SnZrGe2Si2N8 (space group No. 6) by PBE → shortest distance from Sn to its first shell of neighbours 1.993 Å, longest distance from Sn to its first shell of neighbours 2.053 Å
TaSn3Se8 (space group P2/m) by r2SCAN+D3(BJ) → shortest distance from Sn to its first shell of neighbours 2.687 Å, longest distance from Sn to its first shell of neighbours 2.768 Å
ordered Sn0.5Ge0.5 (space group No. 12) by PBEsol → shortest distance from Sn to its first shell of neighbours 2.841 Å, longest distance from Sn to its first shell of neighbours 3.619 Å